Calculated properties

We ran PBEsol+SOC on Al3 Cr1 O8 Zn2 [R-3m] and found that its magnetic moment is 0.21 μB/atom.
We ran PBE+U on MnBi2Ta2O9 [Cmc21] and found that its magnetic moment is 0.00 μB/atom.
We ran HSE06 hybrid DFT on Co2Pd2Cu3 [Imm2] (+2% uniaxial strain along [100], other dimensions held) and found that its magnetic moment is 0.72 μB/atom.
We ran r2SCAN meta-GGA on B2 Ce1 Fe3 [P6/mmm] (remark: doubtful: it relaxed to a cell whose proportions differ from the given one's by over 8%) and found that its magnetic moment is 0.57 μB/atom.
We ran r2SCAN meta-GGA on Au1 Mn1 S2 [P2/c] (remark: doubtful: it relaxed to a cell whose proportions differ from the given one's by over 8%) and found that its magnetic moment is 1.00 μB/atom.
When Co2OS [Pmmn] (on the lattice of Mg2OS) is calculated with DFT (PBEsol), the magnetic moment is 0.97 μB/atom.
We ran r2SCAN+rVV10 on Nb1 Ni4 [R-3m] and found that its magnetic moment is 0.53 μB/atom.
When Mo2 Se8 Ta1 V1 [Pmm2] is calculated with r2SCAN+D3(BJ), the magnetic moment is 0.07 μB/atom.
We ran AM05+U on Bi2 Cl1 Gd1 O4 [P4/mmm] and found that its magnetic moment is 0.88 μB/atom.
We ran DFT (PBEsol) on FeGaZn [Pmmm] and found that its magnetic moment is 0.33 μB/atom.
We ran r2SCAN meta-GGA on As1 Ga1 Ni2 O6 [R3] and found that its magnetic moment is 0.00 μB/atom.
We ran DFT-LDA on F6 Ga1 Ru1 [R-3] and found that its magnetic moment is 0.12 μB/atom.
When Ba6 Mn2 N6 O1 [R-3] is calculated with MS-PBEl, the magnetic moment is 0.13 μB/atom.
We ran rev-vdW-DF2 on Mn1 S2 Se4 Ta2 [P3m1] and found that its magnetic moment is 0.27 μB/atom.
We ran DFT-LDA on Co1 Fe1 Ni2 [I-4m2] and found that its magnetic moment is 1.29 μB/atom.
When B20 CrGe [P213] (-3% biaxial strain in the (001) plane) is calculated with DFT (PBEsol), the magnetic moment is 0.35 μB/atom.